Computed values

| crystal | space group | theory | result |
|---|---|---|---|
| C<sub>4</sub>H<sub>8</sub>Cl<sub>4</sub>O<sub>2</sub>Te | Cmcm | r2SCAN+rVV10 | distance to the convex hull 178 meV per atom; cohesive energy E<sub>c</sub> 3.79 eV atom⁻¹; theoretical density 2.40 g/cc; E<sub>form</sub> (SOC) -0.470 eV atom⁻¹ |
| Cu<sub>2</sub>FeSiS<sub>4</sub> | I-42m | DFT-r2SCAN | Cu 3d orbital occupancy per atom 9.7; VBM-referenced center of mass of the occupied Cu 3d partial DOS -1.87 eV; Fe 3d orbital occupancy per atom 6.4; VBM-referenced center of mass of the occupied Fe 3d partial DOS -2.85 eV; Si 3p orbital occupancy per atom 2.2; S 3p orbital occupancy per atom 4.8 |